First-principles data

chalcopyrite AgGaS2 in I-42d, W substituting for Ga, 1 in 10 by GGA-PBEsol -> total spin moment ms of the cell 1 μ_B, largest local magnetic moment (spin contribution) 0.462 μ_B